Calculated properties

[r2SCAN meta-GGA] amorphous In-Ga-Zn oxide (In:Ga:Zn = 3:1:2), Zn atom (bonded to 4 O; 3.79 Å from the defect) at an O vacancy holding one H (charge +1; as H on metal; the missing O was bonded to 2 In, 1 Ga and 1 Zn; nearest metals Zn at 1.8 Å, In at 2.0 Å, In at 2.1 Å, Ga at 2.8 Å and Ga at 3.5 Å) (remark: such values missed their lab check; a learned potential made the glass): QCC C_Q for Zn-67 = -18.5 MHz, EFG asymmetry parameter η = 0.51